Calculated properties

Formula & Symmetry & Case & Theory & Remark & Formation enthalpy [eV] \\
\hline
LaNi3GaB & P-31m & neutral Ni-on-B antisite, 36-atom cell, from the pure elements & GGA-PBEsol & - & 1.95 \\
Sc3Ge4 & Cmcm & neutral Sc vacancy (7-fold site), 42-atom cell, Sc-rich & PET-OMAD-S (machine-learned potential) & - & 3.09 \\
Sc5Y3N8 & Cm & neutral N_i, 32-atom simulation cell, with respect to the elemental phases & HSE & doubtful: it includes the strain energy of another functional's geometry & 3.04 \\
Al3In2PdY3 & P31m & neutral Pd_Y, 27-atom simulation cell, with respect to the elemental phases & r²SCAN & - & 2.12 \\
ikunolite (Bi4S3) & R-3m & neutral Bi vacancy (6-fold site), 28-atom cell, Bi-rich & rVV10 & - & 1.16 \\
CaSrSi & P31m & neutral Sr_Ca, 27-atom simulation cell, with respect to the elemental phases & r²SCAN & doubtful: it includes the strain energy of another functional's geometry & 0.37 \\
Al2In2NAs3 & Amm2 & neutral Al_As (site 1 of 2), 32-atom simulation cell, with respect to the elemental phases & r²SCAN+SOC & doubtful: it includes the strain energy of another functional's geometry & 2.23 \\
RhIr2Fe & Pmm2 & neutral V_Rh, 32-atom simulation cell, with respect to the elemental phases & r²SCAN & not the ground state; doubtful & 2.09 \\
InAu5 & P2/m & neutral V_Au (site 2 of 3), 36-atom cell, Au-rich growth conditions & r²SCAN & - & 0.24 \\
Cd3STe2 & Imm2 & neutral S vacancy, 30-atom cell, from the pure elements & GGA-PBEsol & - & 2.50 \\
Sn3InMg12 & P4/mmm & neutral V_Mg (site 5 of 5), 32-atom simulation cell, with respect to the elemental phases & r²SCAN+rVV10 & doubtful: it includes the strain energy of another functional's geometry & 0.69 \\
SnTi2HfS8 & P2/m & neutral O_i, 24-atom simulation cell, with respect to the elemental phases & MACE-MPA-0+D3(BJ) (machine-learned potential) & - & -1.66 \\
Nb2ScYGe2 & P4mm & neutral H_i, 24-atom simulation cell, with respect to the elemental phases & r²SCAN & - & -0.82 \\
ordered Ge1.5SnSi0.5N4 & Pm & neutral Si_Ge (site 1 of 3), 28-atom simulation cell, with respect to the elemental phases & GGA-PBEsol & - & -2.50 \\
Mo2C & Pnnm & neutral O_i, 24-atom cell, Mo-rich growth conditions & HSE & doubtful: it includes the strain energy of another functional's geometry & -0.21 \\
SnPt3S4Se4 & P3m1 & neutral Sn-on-Pt antisite (site 2 of 3), 36-atom cell, from the pure elements & r²SCAN+D3(BJ) & - & -0.04 \\
MoCs2Cl4I2 & I4/mmm & neutral V_Cs, 36-atom simulation cell, with respect to the elemental phases & PET-OMat-S (machine-learned potential) & - & 3.65 \\
Al4RhYGe2 & R-3m & neutral Al_Ge, 32-atom simulation cell, with respect to the elemental phases & GGA-PBEsol & - & 1.40 \\
PdPtRuTa & Pmmm & neutral V_Ta, 32-atom simulation cell, with respect to the elemental phases & r²SCAN & - & 3.80 \\
PtIrZr4 & P4/mcc & neutral Pt_i, 24-atom simulation cell, with respect to the elemental phases & GGA-PBEsol & - & 0.79 \\
Al4CuNi2 & R3m & neutral V_Al (site 1 of 4), 28-atom simulation cell, with respect to the elemental phases & HSE & doubtful: it includes the strain energy of another functional's geometry & 1.73 \\
SiP & P-3m1 & neutral V_P, 36-atom cell, P-rich growth conditions & DFT-LDA & doubtful: it includes the strain energy of another functional's geometry & 2.94 \\
PdTiMg & P4/nmm & neutral V_Mg, 54-atom simulation cell, with respect to the elemental phases & AM05 & doubtful: it includes the strain energy of another functional's geometry & 1.67 \\
InZnSr4 & P4/mmm & neutral B_i, 24-atom simulation cell, with respect to the elemental phases & GGA-PBEsol & - & 1.58 \\
PdVS2 & P-6m2 & neutral S_Pd, 36-atom simulation cell, with respect to the elemental phases & HSE & doubtful: it includes the strain energy of another functional's geometry & 1.21 \\
ZnSrBaAs2 & Cmc21 & neutral V_As (6-fold site), 30-atom simulation cell, with respect to the elemental phases & HSE & doubtful: it includes the strain energy of another functional's geometry & 3.33 \\
Ag3Pd13 & Amm2 & neutral V_Pd (site 3 of 7), 32-atom cell, Pd-rich growth conditions & r²SCAN & - & 1.32 \\
ordered In0.2Ga0.4Al0.4N & Imm2 & neutral O_i, 30-atom simulation cell, with respect to the elemental phases & r²SCAN+rVV10 & - & 1.15 \\
Y2ScGaN4 & C2/m & neutral Y vacancy, 32-atom cell, from the pure elements & r²SCAN+D3(BJ) & doubtful: it includes the strain energy of another functional's geometry & 8.57 \\
Mo7W5 & P2/m & neutral V_Mo (site 2 of 4), 24-atom cell, W-rich growth conditions & r²SCAN+D3(BJ)-ATM & - & 3.51 \\
Ga3BAs4 & P1 & neutral As_Ga (site 2 of 3), 32-atom simulation cell, with respect to the elemental phases & r²SCAN+D3(BJ) & doubtful: it includes the strain energy of another functional's geometry & 2.58 \\
ordered Mg2.5Zn0.5Ag & Pbam & neutral V_Ag, 32-atom simulation cell, with respect to the elemental phases & GGA-PBEsol & - & 0.83 \\